| formula | space group | system | experiment | functional | valence band maximum below the vacuum level [eV] |
|---|---|---|---|---|---|
| As1 Tl1 | F-43m | (110) surface plane, 11.2 Å thick | - | r2SCAN | 4.80 |
| C1 O4 Si1 | - | (010) film, slab thickness of about 8 Å, indexed in the ordered cell, O atoms nearest the surface replaced with Te | - | HSE06 | 5.92 |
| SnGeSi4 | Imm2 | (010) surface, 8.1 Å film, hydrogen-capped | - | LDA | 4.62 |
| ordered Sc0.5Al0.5N | Pmmn | (010) surface plane, 10.9 Å thick | - | PBEsol | 4.04 |
| Zn4SSeTe2 | Cm | (010) surface, 6.3 Å film | - | PBE | 5.51 |
| wurtzite CdS | - | (10-10) surface plane, 14.3 Å thick | CdS (P63mc): ionisation energy 7.21 eV | PBE0@PBE | 6.96 |
| ordered HgSe0.8Te0.2 | I-4m2 | (100) surface plane, 6.6 Å thick | - | PBEsol | 5.10 |
| ordered In0.4Ga0.6As | C2 | (100) surface plane, 9.2 Å thick | - | PBE | 4.62 |
| ordered AlSe0.5S0.5 | - | sheet | - | LDA | 6.26 |
| ilmenite-type LiNbO3 | - | (0001) surface plane, 14.2 Å thick | - | PBEsol | 6.74 |
| SnSiGe2 | P63mc | (10-10) surface, 7.1 Å film, hydrogen-capped | - | BLYP | 4.26 |
| CuP2 | P21/c | (001) surface, 13.7 Å film | - | PBEsol | 5.29 |